First-principles data

crystal, space group, case, theory, result
LaCoAuGa2, P4/nmm, -, hybrid DFT (HSE06), computed band gap E_g 0.00 eV
Fe2GaSi, P4/mmm, -, DFT (r2SCAN), DOS within ~0.2 eV of E_F 0.771 states/eV per atom; mean Fermi speed 2.850 10⁵ m/s; spin polarization around the Fermi energy -30.02 %; largest local magnetic moment (spin contribution) 0.114 Bohr magnetons
B3N2P, Fmm2, at 3 GPa, PBE0, computed band gap E_g 1.57 eV
Sc3Sn3Si2, P-62m, [1-100]–[11-20] shear strain: +3.6%, DFT (r2SCAN), average nearest-neighbor distance 2.763 Å; shortest bond length from Sc to its first coordination sphere 2.862 Å; d_max from Sc to its first coordination shell 3.208 Å
Sr2Pd4As3, I-4m2, -, mBEEF, average volume per atom 20.6 Å3/atom
Ba3Ge2Si2, Immm, biaxially strained by +1.5% in the (001) plane, DFT (PBEsol), DOS within ~0.2 eV of E_F 0.602 states/eV per atom; elastic strain energy 3.098 meV/atom; average in-plane stress (tensile positive) 1.221 GPa
Ag2HgGeSe2Te2, P1, P1 atomic arrangement with 50% mixed pairs, hybrid DFT (HSE06), computed band gap E_g 0.23 eV
Cs4KCuO2Te, P4/mmm, -, SevenNet-l3i5 (machine-learned potential), C44 5.02 GPa; Poisson's ratio ν_H in the Hill approximation 0.316; isotropic aggregate V_P 2.582 km s⁻¹; transverse wave speed c_T in a polycrystalline solid 1.339 km s⁻¹; θ_D from elastic constants 133.9 K
Li2SrGeSe4, I-42m, pressure: 2 GPa, DFT (r2SCAN), m_e* 0.37 mₑ
Mg2TiO4, Imma, at 4 GPa, hybrid DFT (HSE06), d_max from Mg to its first coordination shell 2.114 Å; relative volume change -2.455 %
Mn8Ge, I4/mmm, -, r2SCAN+rVV10, E_f 0.34 eV/atom
Ge8SiC7, P3m1, pressure: 2 GPa, r2SCAN+rVV10, relative volume change -3.041 %